## SiHI* dissociation into SiI* and H* on the Si-terminated C49-TiSi2(021) surface (a < c < b)
rev-vdW-DF2 results
Si-H bond length in the transition state (breaking bond): 2.15 angstrom
ν‡ (magnitude of the imaginary frequency, fixed slab): 662 1/cm
net charge on the adsorbate at the saddle point (Bader partitioning): -0.54 e
ZPE correction to the forward barrier: -0.08 eV

## reaction SiH2Cl2* → SiHCl2* + H* on Si-terminated CoSi2(111) precovered with 5.4 SiCl per nm², cell cross-section 1.12 nm^2
rev-vdW-DF2 results
Si-H bond length in the transition state (breaking bond): 1.70 angstrom
ν‡ (magnitude of the imaginary frequency, fixed slab): 670 1/cm
net charge on the adsorbate at the saddle point (Bader partitioning): -0.28 e
ZPE correction to the forward barrier: -0.08 eV

## SiH3Cl(a) → SiH2Cl(a) + H(a) on the Mo(111) facet
rev-vdW-DF2 results
remark: it probably has a faster way to split
Si-H bond length in the transition state (breaking bond): 2.16 angstrom
ν‡ (magnitude of the imaginary frequency, fixed slab): 310 1/cm
net charge on the adsorbate at the saddle point (Bader partitioning): -0.83 e
ZPE correction to the forward barrier: -0.03 eV

## H transfer from adsorbed cyclo[CH(SiH2)CHCHCHCH] to the Si-terminated tetragonal MoSi2(112) surface to form adsorbed cyclo[CH(SiH)CHCHCHCH]
rev-vdW-DF2 results
remark: the saddle has no imaginary mode on a rigid slab
Si-H bond length in the transition state (breaking bond): 2.22 angstrom
net charge on the adsorbate at the saddle point (Bader partitioning): -1.48 e
ZPE correction to the forward barrier: -0.03 eV

## reaction SiH2Cl2* → SiHCl2* + H* on Ni/Si-terminated NiSi(111) precovered with 1.9 acac per nm², 1.54 nm² cell, acac: acetylacetonate
rev-vdW-DF2 results
Si-H bond length in the transition state (breaking bond): 2.10 angstrom
ν‡ (magnitude of the imaginary frequency, fixed slab): 270 1/cm
net charge on the adsorbate at the saddle point (Bader partitioning): -0.25 e
ZPE correction to the forward barrier: -0.03 eV